Si(100)-(2×1), with one H on each dimer atom versus amorphous Si3N4 with 4.3 NH2 and 4.3 NH per nm², initial uptake of SiH2I2 with no inhibitor, at 10 Pa precursor
functional: transition-state theory on HSE06-D3(BJ)//r2SCAN+rVV10 (no better than guessing on published processes)
remark: r2SCAN+rVV10 missed its lab check on sticking probabilities; first steps on ideal surfaces, not a film's selectivity; one patch of a glass that a learned potential made; the limits are for a further step that takes 1 s or no time; the slab has a lower form; this approach missed its lab check on selectivity; uptake on H-terminated Si is rough
lower limit of log10 of the uptake rate on H-terminated Si over that on Si3N4 (250 °C): -13.7
lower limit of log10 of the uptake rate on H-terminated Si over that on Si3N4 (400 °C): -11.1
lower limit of log10 of the uptake rate on H-terminated Si over that on Si3N4 (550 °C): -8.8
upper limit of log10 of the uptake rate on H-terminated Si over that on Si3N4 (250 °C): -11.8
upper limit of log10 of the uptake rate on H-terminated Si over that on Si3N4 (400 °C): -9.6
upper limit of log10 of the uptake rate on H-terminated Si over that on Si3N4 (550 °C): -7.6